DFT results

Within DFT-PBE, the (101̄0) face of cinnabar HgTe [No. 152] (10.9 Å film) is found to have a surface formation energy of 0.1 J m⁻².